formula  space group  case  theory  remark  result
α-quartz SiO2  P3221  N on O's site next to interstitial H, charge 0  r²SCAN  such values missed their lab check  O 1s binding energy shift relative to defect-free bulk in the initial-state approximation (single atom 2.5 Å from the defect centre) -0.09 eV; O 1s binding energy shift relative to defect-free bulk in the initial-state approximation (single atom 2.7 Å from the defect centre) -0.11 eV; O 1s binding energy shift relative to defect-free bulk in the initial-state approximation (single atom 2.8 Å from the defect centre) 0.22 eV; O 1s binding energy shift relative to defect-free bulk in the initial-state approximation (single atom 2.9 Å from the defect centre) -0.11 eV; oxygen 1s initial-state core-level shift (CLS) in binding energy with respect to the pristine crystal, for the one atom with the lower value among 2 inequivalent types 3.0 Å from the center of the defect -0.16 eV; initial-state O 1s core-level binding energy shift relative to the pristine crystal for an atom 3.0 Å from the defect center (higher value of 2 inequivalent site types at that distance) 0.12 eV
cubic scandium(III) oxide  Ia$\bar{3}$  nitrogen-for-oxygen substitution adjacent to a vacant oxygen site, q = +1  r²SCAN  such values missed their lab check  O 1s binding energy shift relative to defect-free bulk in the initial-state approximation (single atom 3.0 Å from the defect centre) 0.47 eV; O 1s binding energy shift relative to defect-free bulk in the initial-state approximation (single atom 3.1 Å from the defect centre) 0.51 eV; oxygen 1s initial-state core-level shift (CLS) in binding energy with respect to the pristine crystal, for the one atom with the lower value among 2 inequivalent types 3.4 Å from the center of the defect 0.10 eV; initial-state O 1s core-level binding energy shift relative to the pristine crystal for an atom 3.4 Å from the defect center (higher value of 2 inequivalent site types at that distance) 0.34 eV; O 1s binding energy shift relative to defect-free bulk in the initial-state approximation (single atom 3.7 Å from the defect centre) 0.54 eV; O 1s binding energy shift relative to defect-free bulk in the initial-state approximation (single atom 3.8 Å from the defect centre) 0.44 eV
ZnO (zinc monoxide)  -  tin-for-zinc substitution adjacent to a vacant oxygen site, q = +2  r²SCAN  such values missed their lab check  O 1s binding-energy shift from the defect-free crystal in the initial-state approximation (average of 3 atoms 2.5 Å from the defect center) 1.33 eV; O 1s binding energy shift relative to defect-free bulk in the initial-state approximation (single atom 3.0 Å from the defect centre) 1.04 eV; O 1s binding-energy shift from the defect-free crystal in the initial-state approximation (average of 3 atoms 3.3 Å from the defect center) 0.96 eV; O 1s binding-energy shift from the defect-free crystal in the initial-state approximation (average of 2 atoms 3.7 Å from the defect center) 0.92 eV; O 1s binding-energy shift from the defect-free crystal in the initial-state approximation (average of 2 atoms 3.9 Å from the defect center) 0.91 eV
baddeleyite (zirconium oxide)  -  carbon-for-oxygen substitution adjacent to a magnesium-for-zirconium substitution, defect charge +2, O site with CN = 3, host d(O–Zr) = 2.05–2.16 Å  r²SCAN  such values missed their lab check  O 1s binding energy shift relative to defect-free bulk in the initial-state approximation (single atom 1.5 Å from the defect centre) 2.35 eV; O 1s binding energy shift relative to defect-free bulk in the initial-state approximation (single atom 1.7 Å from the defect centre) 2.44 eV; O 1s binding energy shift relative to defect-free bulk in the initial-state approximation (single atom 2.3 Å from the defect centre) 0.27 eV; O 1s binding energy shift relative to defect-free bulk in the initial-state approximation (single atom 2.7 Å from the defect centre) -0.01 eV; O 1s binding energy shift relative to defect-free bulk in the initial-state approximation (single atom 3.0 Å from the defect centre) -0.09 eV; oxygen 1s initial-state core-level shift (CLS) in binding energy with respect to the pristine crystal, for the one atom with the lower value among 2 inequivalent types 3.2 Å from the center of the defect 0.30 eV
anatase TiO2  I41/amd  F on O's site next to Y on Ti's site, charge 0  r²SCAN  such values missed their lab check  O 1s binding-energy shift from the defect-free crystal in the initial-state approximation (average of 2 atoms 2.1 Å from the defect center) -0.14 eV; O 1s binding-energy shift from the defect-free crystal in the initial-state approximation (average of 2 atoms 2.7 Å from the defect center) -0.26 eV; O 1s binding-energy shift from the defect-free crystal in the initial-state approximation (average of 3 atoms 3.1 Å from the defect center) 0.03 eV; O 1s binding energy shift relative to defect-free bulk in the initial-state approximation (single atom 3.2 Å from the defect centre) 0.05 eV; O 1s binding energy shift relative to defect-free bulk in the initial-state approximation (single atom 3.4 Å from the defect centre) -0.31 eV; O 1s binding-energy shift from the defect-free crystal in the initial-state approximation (average of 2 atoms 3.8 Å from the defect center) -0.01 eV
beta-gallia  -  indium-for-gallium substitution adjacent to a gallium self-interstitial, defect charge +1, Ga site with CN = 6, host d(Ga–O) = 1.94–2.07 Å  r²SCAN  such values missed their lab check  oxygen 1s initial-state core-level shift (CLS) in binding energy with respect to the pristine crystal, for the one atom with the lower value among 2 inequivalent types 1.9 Å from the center of the defect 0.25 eV; initial-state O 1s core-level binding energy shift relative to the pristine crystal for an atom 1.9 Å from the defect center (higher value of 2 inequivalent site types at that distance) 0.36 eV; O 1s binding energy shift relative to defect-free bulk in the initial-state approximation (single atom 2.4 Å from the defect centre) 0.38 eV; O 1s binding energy shift relative to defect-free bulk in the initial-state approximation (single atom 2.5 Å from the defect centre) 0.07 eV; O 1s binding-energy shift from the defect-free crystal in the initial-state approximation (average of 2 atoms 2.9 Å from the defect center) 0.43 eV; O 1s binding-energy shift from the defect-free crystal in the initial-state approximation (average of 2 atoms 3.1 Å from the defect center) 0.26 eV
bixbyite indium sesquioxide  Ia$\bar{3}$  gallium-for-indium substitution adjacent to an oxygen self-interstitial, defect charge +2, In site with CN = 6, host d(In–O) = 2.13–2.23 Å  r²SCAN  such values missed their lab check  O 1s binding energy shift relative to defect-free bulk in the initial-state approximation (single atom 1.0 Å from the defect centre) 6.09 eV; O 1s binding energy shift relative to defect-free bulk in the initial-state approximation (single atom 1.9 Å from the defect centre) 3.23 eV; O 1s binding energy shift relative to defect-free bulk in the initial-state approximation (single atom 2.0 Å from the defect centre) 3.24 eV; O 1s binding energy shift relative to defect-free bulk in the initial-state approximation (single atom 2.1 Å from the defect centre) 0.70 eV; O 1s binding energy shift relative to defect-free bulk in the initial-state approximation (single atom 2.3 Å from the defect centre) 1.25 eV; oxygen 1s initial-state core-level shift (CLS) in binding energy with respect to the pristine crystal, for the one atom with the lower value among 2 inequivalent types 2.4 Å from the center of the defect 0.86 eV
InGaZnO$_{4}$ (indium gallium zinc oxide)  P2/m  tungsten-for-indium substitution adjacent to a vacant indium site, Ga and Zn in ordered rows, defect charge 0, first In site: In–O 2.15–2.21 Å (×6), second In site: In–O 2.17–2.23 Å (×6)  r²SCAN  such values missed their lab check  O 1s binding-energy shift from the defect-free crystal in the initial-state approximation (average of 2 atoms 1.5 Å from the defect center) 1.06 eV; O 1s binding-energy shift from the defect-free crystal in the initial-state approximation (average of 2 atoms 2.6 Å from the defect center) 0.97 eV; O 1s binding energy shift relative to defect-free bulk in the initial-state approximation (single atom 2.8 Å from the defect centre) -0.65 eV; O 1s binding energy shift relative to defect-free bulk in the initial-state approximation (single atom 2.9 Å from the defect centre) -0.67 eV; oxygen 1s initial-state core-level shift (CLS) in binding energy with respect to the pristine crystal, for the one atom with the lower value among 2 inequivalent types 3.5 Å from the center of the defect 0.37 eV; initial-state O 1s core-level binding energy shift relative to the pristine crystal for an atom 3.5 Å from the defect center (higher value of 2 inequivalent site types at that distance) 0.59 eV
monoclinic hafnium dioxide  P2$_{1}$/c  interstitial nitrogen adjacent to interstitial nitrogen, defect charge -2, O site with CN = 3, host d(O–Hf) = 2.04–2.14 Å  r²SCAN  such values missed their lab check  O 1s binding energy shift relative to defect-free bulk in the initial-state approximation (single atom 1.5 Å from the defect centre) -1.08 eV; O 1s binding energy shift relative to defect-free bulk in the initial-state approximation (single atom 2.6 Å from the defect centre) -0.40 eV; O 1s binding energy shift relative to defect-free bulk in the initial-state approximation (single atom 2.7 Å from the defect centre) -0.40 eV; O 1s binding energy shift relative to defect-free bulk in the initial-state approximation (single atom 2.8 Å from the defect centre) -0.60 eV; oxygen 1s initial-state core-level shift (CLS) in binding energy with respect to the pristine crystal, for the one atom with the lower value among 2 inequivalent types 3.0 Å from the center of the defect -0.62 eV; initial-state O 1s core-level binding energy shift relative to the pristine crystal for an atom 3.0 Å from the defect center (higher value of 2 inequivalent site types at that distance) -0.47 eV
sapphire (aluminium oxide)  -  vacant oxygen site adjacent to interstitial hydrogen, q = -1  r²SCAN  such values missed their lab check  oxygen 1s initial-state core-level shift (CLS) in binding energy with respect to the pristine crystal, for the one atom with the lower value among 2 inequivalent types 2.8 Å from the center of the defect -0.64 eV; initial-state O 1s core-level binding energy shift relative to the pristine crystal for an atom 2.8 Å from the defect center (higher value of 2 inequivalent site types at that distance) -0.31 eV; O 1s binding energy shift relative to defect-free bulk in the initial-state approximation (single atom 3.3 Å from the defect centre) -0.79 eV; O 1s binding energy shift relative to defect-free bulk in the initial-state approximation (single atom 3.8 Å from the defect centre) -1.11 eV
HfZrO4  Pc  Al on Hf's site next to a vacancy of O, polar orthorhombic phase, Hf and Zr in alternate (001) planes, charge -1, on the O site with 2 Hf at 2.13 to 2.25 Å and 2 Zr at 2.13 to 2.26 Å  r²SCAN  such values missed their lab check  oxygen 1s initial-state core-level shift (CLS) in binding energy with respect to the pristine crystal, for the one atom with the lower value among 2 inequivalent types 1.7 Å from the center of the defect -0.49 eV; initial-state O 1s core-level binding energy shift relative to the pristine crystal for an atom 1.7 Å from the defect center (higher value of 2 inequivalent site types at that distance) -0.35 eV; O 1s binding energy shift relative to defect-free bulk in the initial-state approximation (single atom 1.9 Å from the defect centre) -0.31 eV; oxygen 1s initial-state core-level shift (CLS) in binding energy with respect to the pristine crystal, for the one atom with the lower value among 2 inequivalent types 2.8 Å from the center of the defect -0.37 eV; initial-state O 1s core-level binding energy shift relative to the pristine crystal for an atom 2.8 Å from the defect center (higher value of 2 inequivalent site types at that distance) -0.26 eV; O 1s binding energy shift relative to defect-free bulk in the initial-state approximation (single atom 2.9 Å from the defect centre) -0.07 eV
cubic yttrium(III) oxide  -  interstitial hydrogen adjacent to an oxygen self-interstitial, q = -1  r²SCAN  such values missed their lab check  O 1s binding-energy shift from the defect-free crystal in the initial-state approximation (average of 2 atoms 3.5 Å from the defect center) -0.19 eV; O 1s binding energy shift relative to defect-free bulk in the initial-state approximation (single atom 3.6 Å from the defect centre) -0.25 eV
cassiterite (tin(IV) oxide)  -  interstitial hydrogen, q = +1  r²SCAN  such values missed their lab check  O 1s binding energy shift relative to defect-free bulk in the initial-state approximation (single atom 1.0 Å from the defect centre) 2.15 eV; O 1s binding energy shift relative to defect-free bulk in the initial-state approximation (single atom 2.1 Å from the defect centre) 0.51 eV; O 1s binding-energy shift from the defect-free crystal in the initial-state approximation (average of 2 atoms 2.3 Å from the defect center) 0.41 eV; O 1s binding-energy shift from the defect-free crystal in the initial-state approximation (average of 2 atoms 2.5 Å from the defect center) 0.38 eV; O 1s binding energy shift relative to defect-free bulk in the initial-state approximation (single atom 3.0 Å from the defect centre) 0.59 eV; O 1s binding-energy shift from the defect-free crystal in the initial-state approximation (average of 2 atoms 3.4 Å from the defect center) 0.34 eV
MgO  Fm-3m  vacancy of O next to a vacancy of O, charge 0  r²SCAN  such values missed their lab check  O 1s binding energy shift relative to defect-free bulk in the initial-state approximation (single atom 2.6 Å from the defect centre) 0.03 eV; O 1s binding-energy shift from the defect-free crystal in the initial-state approximation (average of 4 atoms 3.3 Å from the defect center) 0.04 eV; O 1s binding-energy shift from the defect-free crystal in the initial-state approximation (average of 3 atoms 3.9 Å from the defect center) 0.02 eV
sinoite (disilicon dinitride oxide)  -  fluorine-for-oxygen substitution adjacent to oxygen on the nitrogen site, q = -2  r²SCAN  such values missed their lab check  O 1s binding energy shift relative to defect-free bulk in the initial-state approximation (single atom 2.4 Å from the defect centre) -2.32 eV; N 1s binding energy shift relative to defect-free bulk in the initial-state approximation (single atom 2.5 Å from the defect centre) -2.05 eV; nitrogen 1s initial-state core-level shift (CLS) in binding energy with respect to the pristine crystal, for the one atom with the lower value among 2 inequivalent types 2.7 Å from the center of the defect -1.71 eV; initial-state N 1s core-level binding energy shift relative to the pristine crystal for an atom 2.7 Å from the defect center (higher value of 2 inequivalent site types at that distance) -1.27 eV; N 1s binding energy shift relative to defect-free bulk in the initial-state approximation (single atom 3.1 Å from the defect centre) -1.71 eV; O 1s binding energy shift relative to defect-free bulk in the initial-state approximation (single atom 3.1 Å from the defect centre) -1.64 eV
HfSiO$_{4}$ (hafnium(IV) silicate)  I4$_{1}$/amd  lanthanum-for-hafnium substitution, q = -1  r²SCAN  such values missed their lab check  O 1s binding-energy shift from the defect-free crystal in the initial-state approximation (average of 4 atoms 2.3 Å from the defect center) -0.79 eV; O 1s binding-energy shift from the defect-free crystal in the initial-state approximation (average of 4 atoms 2.5 Å from the defect center) -0.62 eV